DFT results

When PoSe3 (Im-3m) is calculated with DFT-PBEsol (remark: doubtful), the enthalpy of mixing ΔH_mix with respect to pure Pm-3m polonium and Pm-3m selenium is 18.03 meV atom⁻¹.